Computed values

TiSiO₄ [F4̄3m]
functional: GGA-PBE
Debye temperature from elastic constants: 458.1 K

WMoS₂Se₂ [P6̄m2], +1.5% uniaxial strain along [1-100], other dimensions held
functional: PBE+D3(BJ)
mean nearest-neighbour (NN) spacing: 2.469 Å
d_min(Mo–first shell): 2.515 Å
largest Mo–ligand distance in the first coordination shell: 2.524 Å

TaMoS4, sheet, on the lattice of TaMoSe4
functional: GGA-PBEsol
electronic DOS in a window of about ±0.2 eV centered on the Fermi energy: 0.391 states/eV per atom

GaAlNP [Pmc2₁]
functional: SevenNet-l3i5 (machine-learned potential)
incompressibility: 76 GPa

Bi₂Te₂Se, nanosheet, +1.5% biaxial strain in its plane
functional: DFT-LDA
hole eff. mass (directional harmonic avg.): 0.559 mₑ
energy relative to the unstrained structure: 2.933 meV atom⁻¹
average in-plane stress (tensile positive): 1.148 N/m

Ga₂NP [P6̄m2]
functional: rVV10
ρ_calc: 3.675 g/cm3
mean nearest-neighbour (NN) spacing: 2.112 Å
a: 3.658 Å
lattice parameter c: 7.191 Å
mean distance between the gallium site and the 3 closest atoms: 2.112 Å

umangite (Cu₃Se₂), +2% biaxial strain in the (001) plane
functional: PBE+D4
calculated energy band gap: 0.00 eV

Ge5Si9 [R3m], +0.5% biaxial strain in the (10-10) plane
functional: Tersoff (force field)
energy relative to the unstrained structure: 0.624 meV atom⁻¹
average in-plane stress (tensile positive): 0.934 GPa